DFT results

| Compound | Symmetry | System | Theory | Result |
|---|---|---|---|---|
| CuSeO3 | C2/m | - | r2SCAN+rVV10 | conduction-band mass along the layers 4.3 m_e; m_e* (DOS) 7.2 m_e; effective conduction band density of states (300 K) 4.8e+20 cm⁻³; energy separation to the next conduction band of the same spin 2.30 eV; hole effective mass m_h* 2.6 m_e; hole mass m_h along the layers 2.0 m_e |
| Ba₂LaAuO₆ | Fm3̄m, cubic | Mössbauer hyperfine parameters of 197Au | r2SCAN meta-GGA | quadrupole splitting ΔE_Q of Au 0.00 mm/s |
| Aurivillius-phase BaBi₂Nb₂O₉ | - | - | r2SCAN meta-GGA | in-plane electron effective mass m*_ab 0.31 m_e |
| L12 LaSn3 | Pm-3m | - | r2SCAN meta-GGA | lightness (L*) 87; a* -1; CIELAB b* 3; C* 3 |
| Ca2Pt3O8 | C2/m | - | r2SCAN meta-GGA | C44 51.6 GPa; C55 44.7 GPa; C66 26.7 GPa; C15 -5.6 GPa; C25 -11.0 GPa; C35 -19.2 GPa |
| RbGd(NH₂)₄ | C2/c, monoclinic | - | r2SCAN meta-GGA | E_hull 0.0 meV atom⁻¹; cohesive energy per atom 3.64 eV/atom; volumetric mass density 3.06 g/cm^3 |
| Rb₄LuSbCl₁₂ | P4/mmm, tetragonal | - | HSE06 hybrid DFT | calculated electronic band gap E_g with SOC included 2.30 eV |
| Cs₂SiSe₃ | C2/m, monoclinic | - | r2SCAN+rVV10 | m_e* (DOS) 1.6 m_e; effective conduction band density of states (300 K) 5.2e+19 cm⁻³; energy separation between the two lowest conduction bands 0.58 eV; hole effective mass m_h* 2.9 m_e; hole DOS mass m_dh 3.0 m_e; N_V (300 K) 1.3e+20 cm⁻³ |
| Ca₃Pd₄Sn₂ | C2/m, monoclinic | - | r2SCAN meta-GGA | Ca-3d N(E_F) per eV per Ca atom 0.23; Pd-4d N(E_F) per eV per Pd atom 0.21; Sn-5s N(E_F) per eV per Sn atom 0.038; Sn-5p N(E_F) per eV per Sn atom 0.68 |
| Na3O(OH) | Ima2 | - | r2SCAN meta-GGA | hole effective mass along a 2.9 m_e; m*_h,b 5.0 m_e |
| Cu₄AuZn₃ | Pmma, orthorhombic | - | r2SCAN meta-GGA | ΔH_f -0.1 eV/atom |
| Li₃Ba₂CdBi₄ | P4̄m2, tetragonal | - | r2SCAN+rVV10 | imaginary part of the interband dielectric function at 0.5 eV 0.30; imaginary part of the interband dielectric function at 0.75 eV 1.2; imaginary part of the interband dielectric function at 1 eV 2.2; imaginary part of the interband dielectric function at 1.25 eV 3.3; imaginary part of the interband dielectric function at 1.5 eV 3.6; imaginary part of the interband dielectric function at 2 eV 7.2 |
| Fr₃Na₂F₅ | I4/mmm, tetragonal | - | r2SCAN meta-GGA | ΔE(VB1–VB2) 0.00 eV |
| Rh4IrPd | P4/mmm | - | r2SCAN meta-GGA | reflectivity (450 nm) 78 %; reflectivity (550 nm) 80 %; reflectivity (633 nm) 82 %; reflectivity (650 nm) 82 % |
| Ca3CmTi4O12 | Pm | - | r2SCAN+U | minimum Ti–O interatomic distance 1.95 angstrom; minimum Ca–O interatomic distance 2.34 angstrom; d_NN(Cm–O) 2.36 angstrom |
| TlVO₂(SO₄)·3H₂O | P2₁, monoclinic | - | r2SCAN meta-GGA | Pugh's ratio B/G 2.02; longitudinal speed of sound 4.03 km/s; shear sound velocity 2.20 km/s; average sound velocity 2.46 km/s; θ_D 331 K; κ_L,min 0.96 W/(m·K) |
| Cs₂NiP₂S₆ | P2₁/c, monoclinic | - | r2SCAN+rVV10 | net magnetic moment μ 0.0 μB per atom |
| C₁₇H₁₃NO₅ | P1̄, triclinic | - | r2SCAN+rVV10 | C 2p electron count per atom (filled states) 2.6; C 2p-band center vs. VBM (occupied states) -5.41 eV; H 1s electron count per atom (filled states) 0.6; H 1s-band center vs. VBM (occupied states) -6.04 eV; O 2p electron count per atom (filled states) 4.4; O 2p-band center vs. VBM (occupied states) -4.92 eV |
| Li₅Mg₂Ag₅ | C2/m, monoclinic | - | r2SCAN meta-GGA | cell volume per atom 17 Å^3/atom |
| Ca₂Ni₁₂Cu₅ | R3̄m, rhombohedral | - | r2SCAN meta-GGA | cell volume per atom 13 Å^3/atom |
| Na₃Ga₃Te₂O₁₂ garnet | - | - | r2SCAN meta-GGA | absolute value of the nuclear quadrupole coupling constant of gallium 9.99 MHz; highest Ga NQR frequency 5.00 MHz; V_zz(Te) 5.75 ×10²¹ V/m²; (V_xx − V_yy)/V_zz at the Te site 0.00; V_zz(O) 12.9 ×10²¹ V/m²; (V_xx − V_yy)/V_zz at the O site 0.43 |
| AgSn(SO4)2 | R-3 | - | HSE06 hybrid DFT | calculated electronic band gap 1.1 eV |
| NbSeS | P3̄m1, trigonal | - | r2SCAN+rVV10 | logarithmic volume derivative of the magnetic moment 1.47; bulk modulus −V(∂P/∂V) 34.7 GPa |
| ZnCr₂O₇ | P2₁, monoclinic | - | r2SCAN meta-GGA | ΔH_f -1.7 eV/atom |
| LuSb2O4I | P4/mmm | - | HSE06 hybrid DFT | calculated smallest valence-to-conduction band separation at the same k-point 2.09 eV; calculated electronic band gap E_g with SOC included 1.30 eV; calculated SOC-corrected minimum direct gap 1.70 eV |
| Co₂In₂O₇ | I4₁/amd, tetragonal | - | r2SCAN+U | conduction-band effective mass 0.97 m_e |
| Sc2MgP2 | P4/mbm | - | r2SCAN meta-GGA | maximum ρλ over the transport axes 82.2 ×10⁻¹⁶ Ω m² |
| Hf4CoCu | P4/mmm | - | r2SCAN meta-GGA | plasma frequency 3.73 eV; v_F,rms 3.80 ×10⁵ m/s; ρ_0 × λ 15.4 ×10⁻¹⁶ Ω m²; lowest Drude plasma frequency 2.95 eV; ħω_p (max) 4.07 eV; resistivity scaling figure of merit ρλ for the best axis 12.7 ×10⁻¹⁶ Ω m² |
| KMnGa₂(PO₄)₃·2H₂O | C2/c, monoclinic | - | r2SCAN+U | K 3p electron count per atom (filled states) 6.0; K 3p-band center vs. VBM (occupied states) -12.49 eV; Mn 3d electron count per atom (filled states) 5.2; Mn 3d-band center vs. VBM (occupied states) -1.80 eV; Ga 4s electron count per atom (filled states) 0.5; Ga 4s-band center vs. VBM (occupied states) -8.71 eV |
| Li₂CdGeF₈ | Cmmm, orthorhombic | - | r2SCAN meta-GGA | electron mass parallel to the b-axis 0.59 m_e; effective electron mass in the c direction 0.60 m_e; electron mass parallel to the a-axis 0.76 m_e |
| ordered NbSe₁.₅S₀.₅ | P3m1, trigonal | - | r2SCAN+rVV10 | reflectivity (450 nm) 40 %; reflectivity (550 nm) 34 %; reflectivity (633 nm) 32 %; reflectivity (650 nm) 32 % |
| As₁₀Te₃ | R3̄m, rhombohedral | - | r2SCAN+rVV10 | ΔH_f 0.0 eV/atom |